DFT results

* orthorhombic Be3I4Br2 [Pna21]: HSE06+D3 calculated smallest direct band-gap energy E_g,dir 4.88 eV, density 4.52 g/cc, formation energy ΔE_cp relative to the most competing phases 23 meV per atom
* trigonal NbTiNdO6 [P3]: r²SCANh (remark: without LO-TO splitting) highest-frequency Γ mode without LO–TO splitting 765 cm-1
* Nd3Se4 [I-43d]: r²SCAN+rVV10 (remark: 4f moments left out) net magnetization 0.00 μB/atom
* tetragonal W2VO6 [P42/mnm]: r²SCAN calculated band gap 0.00 eV
* La4Al4Ge6Si12O13 [Immm]: r²SCAN G-modulus 80 GPa, elastic modulus 195 GPa
* orthorhombic ZnCdBaSb2 [Pnma], temperature: 300: r²SCAN+rVV10 phonon thermal conductivity κ_ph in the direction where it is highest, from the Boltzmann equation with r2SCAN at 300 K 1.32 W m-1 K-1, r2SCAN-BTE orientationally averaged lattice thermal conductivity at 300 K in the isotopically pure limit 0.86 W m-1 K-1, four-phonon scattering rate of heat-carrying phonons normalized to their total rate at 300 K (Boltzmann equation, r2SCAN functional) 12.9 %, phonon MFP at 50% of cumulative κ_L at 300 K from the Boltzmann transport equation with r2SCAN 7.4 nm, κ_L along a at 300 K (BTE, r2SCAN) 0.49 W m-1 K-1, component of the lattice thermal conductivity tensor along b at 300 K (DFT-r2SCAN, BTE) 1.32 W m-1 K-1
* cubic MgCa [Pm-3m]: r²SCAN phonon-limited resistivity at 300 K along the most conductive direction (r2SCAN) 8.22 uOhm cm, ρ_max/ρ_min over crystal directions in r2SCAN 1.00, ρ_ph(77 K) from Ziman's formula with r2SCAN 1.35 uOhm cm, phonon-limited (1/ρ)(dρ/dT) at T = 300 K from r2SCAN 0.358 % per K, Drude momentum relaxation time at T = 300 K calculated with r²SCAN 16.5 fs, r2SCAN plasma frequency 6.02 eV
* CaAu4Zn2 [I4/mmm]: r²SCAN electrical resistivity of a square nanowire 8 nm wide at 300 K (r2SCAN) 35.4 uOhm cm
* PdAuAl2 [Fm-3m]: r²SCAN current spin polarization (I_maj − I_min)/(I_maj + I_min) 0.00 %, lowest plasma frequency ω_p along any direction 7.75 eV, maximum directional plasma frequency ω_p,max 7.75 eV, resistivity–mean free path product 10.7 10⁻¹⁶ Ω m², best-axis ρλ product 10.7 10⁻¹⁶ Ω m², ρλ along the worst axis 10.7 10⁻¹⁶ Ω m²
* monoclinic Zn2CaBaO4 [P21/c]: r²SCAN G-modulus 41 GPa, elastic modulus 105 GPa
* tetragonal AgCuLi4Sb2 [P-4m2], (1 0 0) slab: r²SCAN+rVV10 surface energy γ 0.68 J/m²
* orthorhombic TaKSb2O6 [Pmm2], (1 0 0) slab: r²SCAN surface energy γ 0.59 J/m²